Computed values

Formula, Case, Theory, Remark, Result
an isolated pair of neutral H and Xe atoms, "lowest electronic state found, the interaction energy over the bare nuclei's repulsion", scalar-relativistic r2SCAN, not checked against measurements, ratio of the interatomic potential to the unscreened nuclear Coulomb repulsion at 0.05 Å 0.645; ratio of the interatomic potential to the unscreened nuclear Coulomb repulsion at 0.07 Å 0.564; ratio of the interatomic potential to the unscreened nuclear Coulomb repulsion at 0.1 Å 0.468; ratio of the interatomic potential to the unscreened nuclear Coulomb repulsion at 0.125 Å 0.405; ratio of the interatomic potential to the unscreened nuclear Coulomb repulsion at 0.15 Å 0.356; ratio of the interatomic potential to the unscreened nuclear Coulomb repulsion at 0.2 Å 0.286
free pair of neutral argon and xenon atoms, "lowest electronic state found, interaction energy divided by the bare nuclear Coulomb repulsion", scalar-relativistic r2SCAN, this method missed its lab check on noble gases' repulsion below 80 eV, ratio of the interatomic potential to the unscreened nuclear Coulomb repulsion at 1.2 Å 0.00815; ratio of the interatomic potential to the unscreened nuclear Coulomb repulsion at 1.3 Å 0.00630; ratio of the interatomic potential to the unscreened nuclear Coulomb repulsion at 1.4 Å 0.00490; ratio of the interatomic potential to the unscreened nuclear Coulomb repulsion at 1.5 Å 0.00388; ratio of the interatomic potential to the unscreened nuclear Coulomb repulsion at 1.6 Å 0.00312; ratio of the interatomic potential to the unscreened nuclear Coulomb repulsion at 1.8 Å 0.00201
free pair of neutral silicon and chromium atoms, "lowest electronic state found, interaction energy divided by the bare nuclear Coulomb repulsion", scalar-relativistic r2SCAN, not checked against measurements, ratio of the interatomic potential to the unscreened nuclear Coulomb repulsion at 1.6 Å 0.000965; ratio of the interatomic potential to the unscreened nuclear Coulomb repulsion at 1.8 Å 9.42e-06; ratio of the interatomic potential to the unscreened nuclear Coulomb repulsion at 2 Å -0.000482
free pair of neutral niobium and iridium atoms, "lowest electronic state found, interaction energy divided by the bare nuclear Coulomb repulsion", scalar-relativistic r2SCAN, "not checked against measurements; lacks spin-orbit coupling, which matters here", ratio of the interatomic potential to the unscreened nuclear Coulomb repulsion at 1.8 Å -0.000117; ratio of the interatomic potential to the unscreened nuclear Coulomb repulsion at 2 Å -0.000222
free pair of neutral gallium and palladium atoms, "lowest electronic state found, interaction energy divided by the bare nuclear Coulomb repulsion", scalar-relativistic r2SCAN, not checked against measurements, ratio of the interatomic potential to the unscreened nuclear Coulomb repulsion at 1.3 Å 0.00228; ratio of the interatomic potential to the unscreened nuclear Coulomb repulsion at 1.4 Å 0.00144; ratio of the interatomic potential to the unscreened nuclear Coulomb repulsion at 1.5 Å 0.000858; ratio of the interatomic potential to the unscreened nuclear Coulomb repulsion at 1.6 Å 0.000454; ratio of the interatomic potential to the unscreened nuclear Coulomb repulsion at 1.8 Å -1.61e-05; ratio of the interatomic potential to the unscreened nuclear Coulomb repulsion at 2 Å -0.000230
free pair of neutral cadmium and bismuth atoms, "lowest electronic state found, interaction energy divided by the bare nuclear Coulomb repulsion", scalar-relativistic r2SCAN, not checked against measurements, ratio of the interatomic potential to the unscreened nuclear Coulomb repulsion at 0.4 Å 0.0608; ratio of the interatomic potential to the unscreened nuclear Coulomb repulsion at 0.45 Å 0.0480; ratio of the interatomic potential to the unscreened nuclear Coulomb repulsion at 0.5 Å 0.0387; ratio of the interatomic potential to the unscreened nuclear Coulomb repulsion at 0.6 Å 0.0262; ratio of the interatomic potential to the unscreened nuclear Coulomb repulsion at 0.7 Å 0.0178; ratio of the interatomic potential to the unscreened nuclear Coulomb repulsion at 0.8 Å 0.0122
free pair of neutral chromium and lead atoms, "lowest electronic state found, interaction energy divided by the bare nuclear Coulomb repulsion", scalar-relativistic r2SCAN, not checked against measurements, ratio of the interatomic potential to the unscreened nuclear Coulomb repulsion at 0.7 Å 0.0194; ratio of the interatomic potential to the unscreened nuclear Coulomb repulsion at 0.8 Å 0.0132; ratio of the interatomic potential to the unscreened nuclear Coulomb repulsion at 0.9 Å 0.00930
free pair of neutral beryllium and krypton atoms, "lowest electronic state found, interaction energy divided by the bare nuclear Coulomb repulsion", scalar-relativistic r2SCAN, not checked against measurements, ratio of the interatomic potential to the unscreened nuclear Coulomb repulsion at 0.1 Å 0.483; ratio of the interatomic potential to the unscreened nuclear Coulomb repulsion at 0.125 Å 0.418; ratio of the interatomic potential to the unscreened nuclear Coulomb repulsion at 0.15 Å 0.362; ratio of the interatomic potential to the unscreened nuclear Coulomb repulsion at 0.2 Å 0.277; ratio of the interatomic potential to the unscreened nuclear Coulomb repulsion at 0.25 Å 0.220; ratio of the interatomic potential to the unscreened nuclear Coulomb repulsion at 0.3 Å 0.181
free pair of neutral potassium and bismuth atoms, "lowest electronic state found, interaction energy divided by the bare nuclear Coulomb repulsion", scalar-relativistic r2SCAN, "not checked against measurements; lacks spin-orbit coupling, which matters here", ratio of the interatomic potential to the unscreened nuclear Coulomb repulsion at 1.8 Å 0.000860; ratio of the interatomic potential to the unscreened nuclear Coulomb repulsion at 2 Å 0.000480; ratio of the interatomic potential to the unscreened nuclear Coulomb repulsion at 2.2 Å 0.000275; ratio of the interatomic potential to the unscreened nuclear Coulomb repulsion at 2.4 Å 0.000116; ratio of the interatomic potential to the unscreened nuclear Coulomb repulsion at 2.6 Å 8.54e-06; ratio of the interatomic potential to the unscreened nuclear Coulomb repulsion at 2.8 Å -6.05e-05
free pair of neutral hydrogen and scandium atoms, "lowest electronic state found, interaction energy divided by the bare nuclear Coulomb repulsion", scalar-relativistic r2SCAN, not checked against measurements, ratio of the interatomic potential to the unscreened nuclear Coulomb repulsion at 0.6 Å 0.0791; ratio of the interatomic potential to the unscreened nuclear Coulomb repulsion at 0.7 Å 0.0551; ratio of the interatomic potential to the unscreened nuclear Coulomb repulsion at 0.8 Å 0.0386; ratio of the interatomic potential to the unscreened nuclear Coulomb repulsion at 0.9 Å 0.0265; ratio of the interatomic potential to the unscreened nuclear Coulomb repulsion at 1 Å 0.0170; ratio of the interatomic potential to the unscreened nuclear Coulomb repulsion at 1.1 Å 0.00928
an isolated pair of neutral Li and Cu atoms, "lowest electronic state found, the interaction energy over the bare nuclei's repulsion", scalar-relativistic r2SCAN, not checked against measurements, ratio of the interatomic potential to the unscreened nuclear Coulomb repulsion at 1.3 Å 0.00301; ratio of the interatomic potential to the unscreened nuclear Coulomb repulsion at 1.4 Å 0.00156; ratio of the interatomic potential to the unscreened nuclear Coulomb repulsion at 1.5 Å 0.000379; ratio of the interatomic potential to the unscreened nuclear Coulomb repulsion at 1.6 Å -0.000588; ratio of the interatomic potential to the unscreened nuclear Coulomb repulsion at 1.8 Å -0.00203
free pair of neutral helium and rhenium atoms, "lowest electronic state found, interaction energy divided by the bare nuclear Coulomb repulsion", scalar-relativistic r2SCAN, "not checked against measurements; lacks spin-orbit coupling, which matters here", ratio of the interatomic potential to the unscreened nuclear Coulomb repulsion at 0.6 Å 0.0397; ratio of the interatomic potential to the unscreened nuclear Coulomb repulsion at 0.7 Å 0.0273; ratio of the interatomic potential to the unscreened nuclear Coulomb repulsion at 0.8 Å 0.0191; ratio of the interatomic potential to the unscreened nuclear Coulomb repulsion at 0.9 Å 0.0134; ratio of the interatomic potential to the unscreened nuclear Coulomb repulsion at 1 Å 0.00943; ratio of the interatomic potential to the unscreened nuclear Coulomb repulsion at 1.1 Å 0.00661
an isolated pair of neutral P and La atoms, "lowest electronic state found, the interaction energy over the bare nuclei's repulsion", scalar-relativistic r2SCAN, not checked against measurements; r2SCAN's free La atom has a configuration that isn't the lowest in CCSD(T), ratio of the interatomic potential to the unscreened nuclear Coulomb repulsion at 1 Å 0.0125; ratio of the interatomic potential to the unscreened nuclear Coulomb repulsion at 1.1 Å 0.00939; ratio of the interatomic potential to the unscreened nuclear Coulomb repulsion at 1.2 Å 0.00688; ratio of the interatomic potential to the unscreened nuclear Coulomb repulsion at 1.3 Å 0.00490; ratio of the interatomic potential to the unscreened nuclear Coulomb repulsion at 1.4 Å 0.00337; ratio of the interatomic potential to the unscreened nuclear Coulomb repulsion at 1.5 Å 0.00223
free pair of neutral gallium and bromine atoms, "lowest electronic state found, interaction energy divided by the bare nuclear Coulomb repulsion", scalar-relativistic r2SCAN, not checked against measurements, ratio of the interatomic potential to the unscreened nuclear Coulomb repulsion at 1.2 Å 0.00361; ratio of the interatomic potential to the unscreened nuclear Coulomb repulsion at 1.3 Å 0.00246; ratio of the interatomic potential to the unscreened nuclear Coulomb repulsion at 1.4 Å 0.00161; ratio of the interatomic potential to the unscreened nuclear Coulomb repulsion at 1.5 Å 0.000969; ratio of the interatomic potential to the unscreened nuclear Coulomb repulsion at 1.6 Å 0.000496; ratio of the interatomic potential to the unscreened nuclear Coulomb repulsion at 1.8 Å -0.000113
free pair of neutral carbon and silicon atoms, "lowest electronic state found, interaction energy divided by the bare nuclear Coulomb repulsion", scalar-relativistic r2SCAN, not checked against measurements, ratio of the interatomic potential to the unscreened nuclear Coulomb repulsion at 0.7 Å 0.0497; ratio of the interatomic potential to the unscreened nuclear Coulomb repulsion at 0.8 Å 0.0363; ratio of the interatomic potential to the unscreened nuclear Coulomb repulsion at 0.9 Å 0.0259; ratio of the interatomic potential to the unscreened nuclear Coulomb repulsion at 1 Å 0.0172; ratio of the interatomic potential to the unscreened nuclear Coulomb repulsion at 1.1 Å 0.0101; ratio of the interatomic potential to the unscreened nuclear Coulomb repulsion at 1.2 Å 0.00455
free pair of neutral nitrogen and chlorine atoms, "lowest electronic state found, interaction energy divided by the bare nuclear Coulomb repulsion", scalar-relativistic r2SCAN, not checked against measurements, ratio of the interatomic potential to the unscreened nuclear Coulomb repulsion at 0.8 Å 0.0319; ratio of the interatomic potential to the unscreened nuclear Coulomb repulsion at 0.9 Å 0.0192; ratio of the interatomic potential to the unscreened nuclear Coulomb repulsion at 1 Å 0.0107; ratio of the interatomic potential to the unscreened nuclear Coulomb repulsion at 1.1 Å 0.00514; ratio of the interatomic potential to the unscreened nuclear Coulomb repulsion at 1.2 Å 0.00164; ratio of the interatomic potential to the unscreened nuclear Coulomb repulsion at 1.3 Å -0.000536
free pair of neutral nitrogen and technetium atoms, "lowest electronic state found, interaction energy divided by the bare nuclear Coulomb repulsion", scalar-relativistic r2SCAN, not checked against measurements; r2SCAN's free Tc atom has a configuration that isn't the lowest in CCSD(T), ratio of the interatomic potential to the unscreened nuclear Coulomb repulsion at 0.7 Å 0.0315; ratio of the interatomic potential to the unscreened nuclear Coulomb repulsion at 0.8 Å 0.0196; ratio of the interatomic potential to the unscreened nuclear Coulomb repulsion at 0.9 Å 0.0118; ratio of the interatomic potential to the unscreened nuclear Coulomb repulsion at 1 Å 0.00672; ratio of the interatomic potential to the unscreened nuclear Coulomb repulsion at 1.1 Å 0.00338; ratio of the interatomic potential to the unscreened nuclear Coulomb repulsion at 1.2 Å 0.00117
free pair of neutral arsenic and mercury atoms, "lowest electronic state found, interaction energy divided by the bare nuclear Coulomb repulsion", scalar-relativistic r2SCAN, not checked against measurements, ratio of the interatomic potential to the unscreened nuclear Coulomb repulsion at 0.35 Å 0.0836; ratio of the interatomic potential to the unscreened nuclear Coulomb repulsion at 0.4 Å 0.0658; ratio of the interatomic potential to the unscreened nuclear Coulomb repulsion at 0.45 Å 0.0523; ratio of the interatomic potential to the unscreened nuclear Coulomb repulsion at 0.5 Å 0.0415; ratio of the interatomic potential to the unscreened nuclear Coulomb repulsion at 0.6 Å 0.0263; ratio of the interatomic potential to the unscreened nuclear Coulomb repulsion at 0.7 Å 0.0175
free pair of neutral bromine and rhodium atoms, "lowest electronic state found, interaction energy divided by the bare nuclear Coulomb repulsion", scalar-relativistic r2SCAN, not checked against measurements; the basis may hold a barely bound electron too tightly, ratio of the interatomic potential to the unscreened nuclear Coulomb repulsion at 0.35 Å 0.100; ratio of the interatomic potential to the unscreened nuclear Coulomb repulsion at 0.4 Å 0.0806
free pair of neutral manganese and rhodium atoms, "lowest electronic state found, interaction energy divided by the bare nuclear Coulomb repulsion", scalar-relativistic r2SCAN, not checked against measurements, ratio of the interatomic potential to the unscreened nuclear Coulomb repulsion at 0.25 Å 0.176; ratio of the interatomic potential to the unscreened nuclear Coulomb repulsion at 0.3 Å 0.136; ratio of the interatomic potential to the unscreened nuclear Coulomb repulsion at 0.35 Å 0.107; ratio of the interatomic potential to the unscreened nuclear Coulomb repulsion at 0.4 Å 0.0849; ratio of the interatomic potential to the unscreened nuclear Coulomb repulsion at 0.45 Å 0.0683; ratio of the interatomic potential to the unscreened nuclear Coulomb repulsion at 0.5 Å 0.0557
free pair of neutral strontium and tellurium atoms, "lowest electronic state found, interaction energy divided by the bare nuclear Coulomb repulsion", scalar-relativistic r2SCAN, not checked against measurements, ratio of the interatomic potential to the unscreened nuclear Coulomb repulsion at 0.3 Å 0.121; ratio of the interatomic potential to the unscreened nuclear Coulomb repulsion at 0.35 Å 0.0970; ratio of the interatomic potential to the unscreened nuclear Coulomb repulsion at 0.4 Å 0.0765; ratio of the interatomic potential to the unscreened nuclear Coulomb repulsion at 0.45 Å 0.0612; ratio of the interatomic potential to the unscreened nuclear Coulomb repulsion at 0.5 Å 0.0502; ratio of the interatomic potential to the unscreened nuclear Coulomb repulsion at 0.6 Å 0.0350
free pair of neutral oxygen and manganese atoms, "lowest electronic state found, interaction energy divided by the bare nuclear Coulomb repulsion", scalar-relativistic r2SCAN, not checked against measurements, ratio of the interatomic potential to the unscreened nuclear Coulomb repulsion at 0.9 Å 0.0110; ratio of the interatomic potential to the unscreened nuclear Coulomb repulsion at 1 Å 0.00671; ratio of the interatomic potential to the unscreened nuclear Coulomb repulsion at 1.1 Å 0.00362; ratio of the interatomic potential to the unscreened nuclear Coulomb repulsion at 1.2 Å 0.00121; ratio of the interatomic potential to the unscreened nuclear Coulomb repulsion at 1.3 Å -0.000554; ratio of the interatomic potential to the unscreened nuclear Coulomb repulsion at 1.4 Å -0.00170
an isolated pair of neutral Ca and Cs atoms, "lowest electronic state found, the interaction energy over the bare nuclei's repulsion", scalar-relativistic r2SCAN, not checked against measurements, ratio of the interatomic potential to the unscreened nuclear Coulomb repulsion at 1.2 Å 0.00716; ratio of the interatomic potential to the unscreened nuclear Coulomb repulsion at 1.3 Å 0.00557; ratio of the interatomic potential to the unscreened nuclear Coulomb repulsion at 1.4 Å 0.00436; ratio of the interatomic potential to the unscreened nuclear Coulomb repulsion at 1.5 Å 0.00339; ratio of the interatomic potential to the unscreened nuclear Coulomb repulsion at 1.6 Å 0.00265; ratio of the interatomic potential to the unscreened nuclear Coulomb repulsion at 1.8 Å 0.00163
free pair of neutral silicon and iron atoms, "lowest electronic state found, interaction energy divided by the bare nuclear Coulomb repulsion", scalar-relativistic r2SCAN, not checked against measurements, ratio of the interatomic potential to the unscreened nuclear Coulomb repulsion at 0.5 Å 0.0703; ratio of the interatomic potential to the unscreened nuclear Coulomb repulsion at 0.6 Å 0.0489; ratio of the interatomic potential to the unscreened nuclear Coulomb repulsion at 0.7 Å 0.0348; ratio of the interatomic potential to the unscreened nuclear Coulomb repulsion at 0.8 Å 0.0237; ratio of the interatomic potential to the unscreened nuclear Coulomb repulsion at 0.9 Å 0.0158; ratio of the interatomic potential to the unscreened nuclear Coulomb repulsion at 1 Å 0.0105